{"formula": "Co4N", "sg": "Pm-3m", "case": "at 600 K", "xc": "r2SCAN", "median free path (heat carriers) [nm]": 4.3, "median speed (heat carriers) [km/s]": 3.3, "median lifetime (heat carriers) [ps]": 1.4}
{"formula": "Ba₂MgP₂", "sg": "Ibam, orthorhombic", "case": "300 K", "xc": "r2SCAN+rVV10", "median free path (heat carriers) [nm]": 30, "median speed (heat carriers) [km/s]": 2.0, "median lifetime (heat carriers) [ps]": 12}
{"formula": "scheelite-type HoO₄V", "case": "600 K", "xc": "r2SCAN", "median free path (heat carriers) [nm]": 15, "median speed (heat carriers) [km/s]": 2.9, "median lifetime (heat carriers) [ps]": 4.2}
{"formula": "FLaTe", "sg": "P6₃/mmc, hexagonal", "case": "600 K", "xc": "r2SCAN", "median free path (heat carriers) [nm]": 9.1, "median speed (heat carriers) [km/s]": 2.1, "median lifetime (heat carriers) [ps]": 5.0}
{"formula": "Se₄TeZn₅", "sg": "I4̄m2, tetragonal", "case": "300 K", "xc": "r2SCAN", "median free path (heat carriers) [nm]": 110, "median speed (heat carriers) [km/s]": 2.2, "median lifetime (heat carriers) [ps]": 49}
{"formula": "CdUO4", "sg": "Cmmm", "case": "at 300 K", "xc": "r2SCAN", "median free path (heat carriers) [nm]": 29, "median speed (heat carriers) [km/s]": 2.7, "median lifetime (heat carriers) [ps]": 11}
{"formula": "Ag₂BiInS₄", "sg": "Pmn2₁, orthorhombic", "case": "300 K", "xc": "r2SCAN+rVV10", "median free path (heat carriers) [nm]": 3.4, "median speed (heat carriers) [km/s]": 1.2, "median lifetime (heat carriers) [ps]": 4.1}
{"formula": "F₆GePd", "sg": "P3̄1c, trigonal", "case": "300 K", "xc": "r2SCAN", "median free path (heat carriers) [nm]": 48, "median speed (heat carriers) [km/s]": 2.6, "median lifetime (heat carriers) [ps]": 18}